DFT results

KNaSr2Br6 (R3) by DFT (PBEsol) => θ<sub>D</sub> from elastic constants 137.2 K
In4Al2PAs5 (P3m1) by DFT (PBEsol) => θ<sub>D</sub> from elastic constants 277.0 K